Calculated properties

crystal & space group & case & functional & remark & top zone-centre optical mode [cm⁻¹] \\
\hline
cubic Hf4NiPd7Pb4 & P-43m & - & MACE-MPA-0 (machine-learned potential) & without LO-TO splitting & 144 \\
tetragonal KNaAl2Ge2 & P4mm & at 2 GPa & DFT-PBEsol & without LO-TO splitting & 334 \\
tetragonal NbPd3Zn2 & P4/mmm & - & PET-OMat-S (machine-learned potential) & without LO-TO splitting & 201 \\
monoclinic C28H22O2S4 & P2_1/c & - & HSE06+D3(BJ) & doubtful: the cell isn't fully relaxed; without LO-TO splitting & 3268 \\
orthorhombic Si2GeSn & Pmm2 & - & DFT-r2SCAN & without LO-TO splitting & 451 \\
trigonal Ir7Ni2 & P-31m & - & MACE-MPA-0 (machine-learned potential) & without LO-TO splitting & 196 \\
ruthenium & - & - & DFT-PBEsol & without LO-TO splitting & 265 \\
orthorhombic RhCu5 & Cmmm & - & DFT-PBEsol & without LO-TO splitting & 262 \\